Simulation summary

LDA gives monoclinic GeBiGaTe4 (P2) a heat of formation of -0.06 eV atom⁻¹. HSE06@PBE gives tetragonal BaSrZr2O6 (I-42m) a theoretical minimum direct energy gap of 5.340 eV. PBE+D3(BJ) gives tetragonal BiOCl (P4/nmm) (P = 6 GPa) a lowest optical-branch frequency at the BZ center (negative for an imaginary mode) of 78.64 cm^-1. GW (G0W0 from PBE) predicts that rhombohedral MoS2 (under biaxial strain of -3% in the (0001) plane) has a theoretical band gap of 1.33 eV. PW91 gives ZrHf3O8 (Cm) (remark: doubtful: it includes the strain energy of another functional's geometry) a heat of formation of -3.58 eV atom⁻¹. r²SCAN predicts that trigonal CuGeSb2Te5 (P3m1) has a DOS near EF (about ±0.2 eV) of 0.438 states/eV per atom. revPBE gives MnAs (Pnma) (remark: doubtful) a DOS near EF (about ±0.4 eV) of 0.556 states/eV per atom, a spin polarization around the Fermi energy of -5.88 % and a largest atomic spin magnetic moment of 3.413 μ_B. Experimentally, MnAs (NiAs type, P63/mmc) has an ordered moment of 3.5 μB (powder, for Mn, 130 K, magnetic form factor extrapolated to zero scattering vector, neutron diffraction). SevenNet-l3i5 (machine-learned potential) predicts that hexagonal Na2OsSe4 (P-62m) has an average volume per atom of 22.8 Å^3/atom. GGA-PBE gives monoclinic HfRu2IrO8 (C2/m) a shortest center-to-vertex distance in the Ir coordination polyhedron of 2.009 Å and a longest Ir–X distance (X = first-shell neighbor) of 2.038 Å. optB88-vdW predicts that 2H-WSe2 (P63/mmc) has a G_VRH of 32.57 GPa, an E_VRH of 79.51 GPa, a c11 of 180.9 GPa, a c12 of 38.46 GPa and a c13 of 10.67 GPa. Experiment gives WSe2 (P63/mmc) a Young's modulus of 258.6 GPa (monolayer). PW91 gives tetragonal Sr2NbTiO6 (P4/mmm) a DOS near EF (about ±0.2 eV) of 0.212 states/eV per atom. GGA-PBEsol predicts that tetragonal W2CuAl5 (P4/mmm) (+1.6% [100] uniaxial strain) has a DOS near EF (about ±0.2 eV) of 0.127 states/eV per atom, a strain-induced change in total energy of 1.846 meV/atom and a stress along the uniaxial loading direction (positive for tension) of 2.764 GPa. PET-OMAD-S+D3(BJ) (machine-learned potential) gives InGa7Se4S4 (Cm) (-1% uniaxial strain along [010]) a strain-induced change in total energy of 0.627 meV/atom and a stress along the uniaxial loading direction (positive for tension) of -0.935 GPa. GGA-PBE gives orthorhombic Ca2Cd2SbAsI2 (Fmm2) a lattice constant a of 9.610 Å, a unit-cell parameter b of 10.35 Å, a unit-cell parameter c of 13.59 Å, a density of 3.712 g cm⁻³, an average distance from each atom to its closest neighbor of 2.800 Å and a shortest center-to-vertex distance in the As coordination polyhedron of 2.570 Å. GGA-PBEsol predicts that delafossite CuYO2 (R-3m) (sheared by +4.5% between the [0001] and [1-100] axes) has a strain-induced change in total energy of 1.283 meV/atom and a σ_shear of 0.597 GPa. GGA-PBE gives cubic Hf3Ni2Al (Fd-3m) a net magnetization of 0.00 μB/atom. GGA-PBE predicts that monoclinic Li2ScAsS4 (C2/m) (remark: doubtful) has an effective mass of electrons of 0.99 m_e. HSE06@PBE gives rhombohedral KAsF6 (R-3) a theoretical band gap of 7.26 eV. r²SCAN predicts that cristobalite-type BPO4 (I-4) (under biaxial strain of +0.75% in the (001) plane) has an out-of-plane strain normal to (001) of -0.423 %. EAM (force field) predicts that hcp Au (P63/mmc) (+3.6% shear strain between [1-100] and [0001]) (remark: without LO-TO splitting) has a highest phonon wavenumber at q = 0 (without LO–TO splitting) of 114 cm^-1. r²SCAN predicts that tetragonal Sr2HfSnO6 (P4/mmm) has an effective mass of electrons of 0.33 m_e. PET-MAD-S 1.6 (machine-learned potential) gives monoclinic Pb4Cd4S7Se (Cm) (-1.2% [001] uniaxial strain) an average volume per atom of 28.8 Å^3/atom. rSCAN gives 3C-SiC (F-43m) (+2% biaxial strain in the (111) plane) a theoretical band gap of 1.62 eV. When unstrained SiC (3C, F-43m) is measured, the band gap is 2.2 eV (bulk). GLLB-SC gives trigonal Zn3S2Se (P3m1) (under biaxial strain of -2.4% in the (11-20) plane) a directionally averaged hole effective mass (harmonic mean) of 0.391 m_e.